Σ37 (610)[001] symmetric tilt grain boundary in bcc W by PBEsol + spin-orbit coupling + Landauer transport (remark: the same calculation in r2SCAN missed its lab check) -> resistance-area product 0.849 fΩ m², mean electron reflectance 40.9 %, G/A (Landauer) 0.4817 ×10¹⁵ S/m²
the Σ13 (320)[001] symmetric tilt grain boundary in rock-salt TiN by LAK + Landauer transport (remark: the same calculation in r2SCAN missed its lab check on pure metals' clean boundaries) -> resistance-area product 1.05 fΩ m², mean electron reflectance 56.8 %, G/A (Landauer) 0.5393 ×10¹⁵ S/m²
the Mo2N (fcc metal with ordered N in half of its octahedral holes)(001) / fcc Ir(111) junction, listed from the bottom up, matched at 6:17 surface cells, strained by up to 1.6%, each crystal's close-packed rows turned from the last one's by 4° by PBEsol + Landauer transport (remark: the same calculation in r2SCAN missed its lab check on sharp joins of pure metals; an idealized interface; may not be converged; a lower structure may exist) -> resistance-area product 2.20 fΩ m², ⟨R⟩ for electrons incident from the bottom Mo$_2$N 56.4 %, R̄ (incident from top Ir) 83.5 %, G/A (Landauer) 0.3177 ×10¹⁵ S/m²
(42$\bar{6}$3) twin grain boundary in WC-structured MoP by r2SCAN + Landauer transport (remark: this method missed its lab check on pure metals' clean boundaries) -> resistance-area product 2.61 fΩ m², mean electron reflectance 62.7 %, G/A (Landauer) 0.2401 ×10¹⁵ S/m²